Task: estimate the r2SCAN's bands and phonons, by Fröhlich's formula result for Zn₃BeTe₄ (zinc beryllium telluride) (space group P4̄3m, #215).
Answer: dimensionless Fröhlich carrier–phonon coupling (greater of αe and αh, r²SCAN phonons) 0.5

Task: estimate the r2SCAN+rVV10 result for the (001) surface of AgCuGa2Te2S2 (space group C2).
Answer: γ_surf 0.79 J m-2

Q: What does Boltzmann equation in the hybrid HSE06, with S's mass set to 80 give for Sc₂SiS (space group I4₁/amd, #141) (temperature: 300, mass of: S, mass: 80.0) (remark: without scattering by electrons; metallic, and in good metals electrons carry most of the heat; the lattice part leaves out scattering by electrons, so may be too high)?
A: The κph,b (300 K, HSE06 BTE, modified mass for one atomic species) is 25.45 W/m·K and the κph parallel to c at room temperature from the Peierls–Boltzmann equation at the HSE06 level, with one element assigned a different mass is 16.85 W/m·K.

Task: estimate the time-dependent LDA result for BaSr₂IrO₅ (barium strontium iridium oxide) (space group Immm, #71).
Answer: main EELS peak energy (TDDFT) 30.9 eV

Task: estimate the HSE06 result for KNd₂NbO₆ (potassium neodymium niobium oxide) (space group C2/m, #12) (remark: 4f levels left out).
Answer: calculated direct band gap 5.26 eV and calculated energy gap including spin-orbit interaction 5.13 eV

Q: What does r2SCAN give for CaMg₄Cu₂ intermetallic (space group P4₂/mnm, #136)?
A: The enthalpy of formation is -0.06 eV per atom.

Q: What does r2SCAN+rVV10 give for CuCd₂AlTe₄ (copper cadmium aluminum telluride) (space group I4̄, #82) (temperature: 300)?
A: The κL along the highest-κ direction at room temperature (r2SCAN, BTE) is 4.69 W/m·K, the isotopically pure average lattice thermal conductivity at room temperature (r2SCAN, BTE) is 4.61 W/m·K, the proportion of heat-carrying phonon scattering due to four-phonon interactions in an r2SCAN BTE calculation at room temperature is 21.0 %, the phonon mean free path at 50% cumulative lattice thermal conductivity at room temperature (BTE, r2SCAN) is 166.5 nm, the r2SCAN-BTE κl ∥ a at room temperature is 4.69 W/m·K and the phonon thermal conductivity along b at room temperature from r²SCAN Boltzmann transport calculations is 4.69 W/m·K.

Task: estimate the r2SCAN+U result for NiVO₄ (nickel vanadium oxide) (space group C2/m, #12).
Answer: incompressibility 130 GPa

Q: What does r2SCAN give for Ti₂WSi₂ (titanium tungsten silicide) (space group P4/mbm, #127)?
A: The enthalpy of formation is -0.70 eV per atom.

Task: estimate the AMSET without the carriers' screening of phonons (r2SCAN's bands fitted to HSE06's, with spin-orbit coupling) result for BaZnS₂ (barium zinc sulfide) (space group Pnma, #62).
Answer: μp at 600 K from AMSET 4 cm² V⁻¹ s⁻¹, p-type PF_max (AMSET, 600 K) 3.2 μW/(cm K²), Seebeck coefficient calculated with AMSET at 600 K and a hole concentration of 10¹⁹ cm⁻³ 406 μV/K, maximum p-type thermoelectric figure of merit at 600 K (assumed κL) 0.17, hole mobility μh at 600 K along the second-highest-mobility axis (AMSET) 1 cm² V⁻¹ s⁻¹ and inverse hole lifetime due to polar phonons in the impurity-free crystal at 600 K 568.0 per ps

Task: estimate the Boltzmann equation in r2SCAN+rVV10 result for BaGa₂SiSe₆ (space group P1, #1).
Answer: wave-like tunneling fraction of the lattice thermal conductivity at room temperature from the Boltzmann transport equation with r2SCAN 10.91 %, lattice thermal conductivity anisotropy ratio κ_max/κ_min at room temperature (BTE, r2SCAN) 1.17, κ_lat along the lowest-conductivity axis (T = 300 K, BTE, r²SCAN) 0.85 W/m·K, mean phonon Γ/ω at room temperature (r2SCAN BTE) 2.03 % and r2SCAN BTE lattice thermal conductivity at room temperature, averaged over x, y and z 0.90 W/m·K

Q: What does DD-r2SCANH with spin-orbit coupling give for GaAlSb2 (space group R3m)?
A: The DD-r²SCANH Eg(min. direct) − Eg(fundamental) is 0.00 eV.